Task: estimate the HSE06 result for the (11-20) facet of CaRu₂O₆ in P-31m, no. 162 (film thickness 10.4 Å).
Answer: IP 5.49 eV

Task: estimate the r2SCAN+D4 result for antimony substituting for tellurium in BeCu₂SiTe₄ in I-42m, no. 121 (1 in every 16 substituted) (remark: doubtful).
Answer: substitution energy E_sub 0.75 eV